1. perovskite CaTiO3 with 7 Sn for Ti in 8 formula units, one quasi-random cell, stress-free: DFT (PBEsol) (remark: not checked against measurements) energy relative to 0.125 perovskite CaTiO3 + 0.875 perovskite CaSnO3 22.5 meV per formula unit